CdSb2O6(0001) surface in P-31m | DFT-r2SCAN | surface energy 0.74 J m-2
Mg2Al4Si5O18(011) surface in Cccm | DFT-r2SCAN (remark: perhaps lowered by a distortion) | surface energy 1.51 J m-2
D022 TiAl3 in I4/mmm, (110) surface | DFT-r2SCAN | surface energy 1.88 J m-2
S (sulfur) in P3221, (11-20) facet | r2SCAN+rVV10 | surface energy 0.15 J m-2
HfSnO4 in P2/c, (010) surface | DFT-r2SCAN | surface energy 1.47 J m-2
LaMg2Bi2 in P-3m1, (0001) surface | DFT-r2SCAN | surface energy 0.49 J m-2
Hf4CuSi4(20-1) surface in C2/m | DFT-r2SCAN | surface energy 2.01 J m-2
CoIn2 in Fddd, (111) surface, no spin | DFT-PBEsol | surface energy 1.00 J m-2
alacránite (As8S9) in P2/c, (10-2) facet | r2SCAN+rVV10 | surface energy 0.21 J m-2
ScMn2B2(001) surface in I4/mmm | DFT-r2SCAN | surface energy 3.08 J m-2
HfVSi(110) surface in P4/nmm | DFT-r2SCAN | surface energy 2.55 J m-2
Fe7Ga(114) surface in I4/mmm | DFT-r2SCAN | surface energy 2.30 J m-2
Sc4AgAl3(112) surface in Pmmm | DFT-r2SCAN | surface energy 1.32 J m-2
Zr4Ir(100) surface in I4/m | r2SCAN+rVV10 | surface energy 1.92 J m-2
ordered CdTe0.5Se0.5(110) surface in P-4m2 | r2SCAN+rVV10 | surface energy 0.47 J m-2
Sc2BeSi(100) surface in P21/m | DFT-r2SCAN | surface energy 1.07 J m-2
ordered Sc0.25Ga0.75N(10-1) surface in Cm | DFT-r2SCAN | surface energy 1.66 J m-2
sulvanite Cu3VS4(100) surface in P-43m | r2SCAN+rVV10 | surface energy 0.71 J m-2
Ca2Ta2O7 (calcium pyrotantalate) in Cmcm, (010) facet | DFT-r2SCAN | surface energy 0.75 J m-2
CsHS2O7(01-1) surface in P-1 | r2SCAN+rVV10 | surface energy 0.23 J m-2
CuCrSnSe4(010) surface in Imma | DFT-r2SCAN | surface energy 0.52 J m-2
ordered Mg0.25Zn0.75O(100) surface in Pm-3m | DFT-r2SCAN | surface energy 0.90 J m-2
Ni5O8(11-23) surface in R-3m | r2SCAN+U | surface energy 1.49 J m-2
CoIr(10-10) surface in P-6m2 | DFT-r2SCAN | surface energy 2.37 J m-2
K2Pb2O3 in I213, (411) surface | r2SCAN+rVV10 (remark: perhaps lowered by a distortion) | surface energy 0.58 J m-2
Ti2MnRh(211) surface in Fm-3m, spin-paired calculation | DFT-r2SCAN | surface energy 2.91 J m-2
CuAsS(011) surface in Pbcn | DFT-r2SCAN | surface energy 0.45 J m-2
Ti3Mo3B4(111) surface in Amm2 | DFT-r2SCAN | surface energy 3.36 J m-2
Rb2LiAlF6 in Fm-3m, (111) surface | DFT-r2SCAN (remark: may be polar) | surface energy 0.83 J m-2
Fe3Co7(110) surface in P4/mmm | DFT-r2SCAN | surface energy 2.61 J m-2
SmRh2Ge2(103) surface in I4/mmm | DFT-r2SCAN | surface energy 1.33 J m-2
Ba4AsS2(023) surface in Cmcm | DFT-r2SCAN | surface energy 0.40 J m-2